Simulation summary

When MgBi2O5 in Cmcm (at 9 GPa) is calculated with PBEsol, the near-Fermi-level density of states (DOS, window half-width ≈ 0.4 eV) is 0.272 states/eV per atom.